DFT results

r2SCAN+U+rVV10 gives the (111) face of orthorhombic Sr2CuF6 in Cmce, #64 a surface energy γ of 0.75 J/m².

DFT (r2SCAN) predicts that the (001) surface of Ti9In3O2 in C2/m has a surface energy γ of 1.52 J/m².